compound, symmetry, case, functional, remark, result
NbW2, I4/mmm, "neutral Nb vacancy, biaxially strained by -1.6% in the (001) plane, supercell of 27 atoms, niobium-rich", DFT-PBE, -, energy of formation 4.62 eV
CoAg2Cu, C2/m, "(010) slab, 5.4 Å thick", DFT-PBEsol, -, workfunction 4.35 eV
InGa5N6, Pm, -, DFT (LDA), doubtful: it includes the strain energy of another functional's geometry, ΔE_f -0.58 eV per atom
VWC, Pmn21, -, DFT-PBE, -, V/N 11.8 Å³ per atom
Ag2NiSn, P4/nmm, "(100) slab, 6.3 Å thick", DFT-PBEsol, -, workfunction 4.57 eV
rock-salt TaC, -, "Nb-for-Ta substitution, 1 in every 16 substituted", DFT-PBEsol, -, unit-cell parameter a 4.444 angstrom; average of the 6 shortest interatomic distances from the doping site 2.232 angstrom; volumetric strain based on volume per atom 0.022 %
Ti2Mo2CN, I-4m2, "(100) slab, 6.3 Å thick", DFT-PBEsol, -, workfunction 4.06 eV
Na2SeO3, P321, "neutral Se vacancy, supercell of 36 atoms", DFT-PBEsol, -, total spin moment m_s of the cell 2 μ_B; largest atomic spin magnetic moment 0.546 μ_B